Calculated properties

hexagonal gallium nitride [#186], hexagonal wurtzite, compressive loading parallel to [2-1-10], cell otherwise free to deform by r²SCAN (remark: past the first instability in r2SCAN) => separation of the gallium–nitrogen neighbours most extended by the load at 16% applied compressive strain 1.915 Å, separation of the gallium–nitrogen neighbours most extended by the load at 18% applied compressive strain 1.910 Å, separation of the gallium–nitrogen neighbours most extended by the load at 20% applied compressive strain 1.906 Å, separation of the gallium–nitrogen neighbours most extended by the load at 22% applied compressive strain 1.900 Å, separation of the gallium–nitrogen neighbours most extended by the load at 24% applied compressive strain 1.897 Å, separation of the gallium–nitrogen neighbours most extended by the load at 26% applied compressive strain 1.896 Å